{"formula": "monoclinic InGaZnO4 (indium gallium zinc oxide)", "sg": "P2/m", "case": "hydrogen–vacancy complex (H_{i}–V_{Zn}), Ga and Zn ordered in rows, charge 0, spin 1/2, about C1 symmetry, nucleus: In with 6 O at 2.14 to 2.24 Å, 3.08 Å from the atom with the most spin", "xc": "HSE06", "remark": "this charge is never the stable one; the isotropic part lacks core polarization", "principal ¹¹⁵In hyperfine coupling constant of smallest magnitude [MHz]": -19.0, "intermediate-magnitude principal value of the ¹¹⁵In hyperfine tensor [MHz]": -19.5, "principal ¹¹⁵In hyperfine coupling constant of largest magnitude [MHz]": -21.3}